Computed values

According to HISS, FrOsF6 (R-3) has a lowest optical phonon at the zone centre (negative if imaginary) of 19.27 cm⁻¹. According to PET-OMat-S (machine-learned potential), Ca$_4$SnN$_4$ (P$\bar{1}$) (fixed Ca$_4$TiN$_4$ cell) (remark: without LO-TO splitting) has a top optical phonon of 646 cm-1.